{"compound": "amorphous In-Ga-Zn-O (In:Ga:Zn = 1:1:4)", "system": "O atom (neighbours Ga at 1.81 Å (which has 4 O), Zn at 1.86 Å (4 O), Zn at 1.93 Å (4 O)), defect-free, quenched sample 6, 1 eV broadening, energy scale calibrated to ZnO's measured peak", "method": "LAK with a full core hole on r²SCAN geometries", "remark": "not checked against measurements; a learned potential made the glass", "O K-edge XAS peak cross-section (1st of 4 peaks) [Mb]": 0.95, "cross section at the 2nd of 4 maxima in the O K-edge NEXAFS [Mb]": 0.94, "oxygen K-edge X-ray absorption cross section at peak 3 of 4 [Mb]": 0.47, "peak absorption cross section σ_peak at the oxygen K edge (4th peak out of 4) [Mb]": 0.48}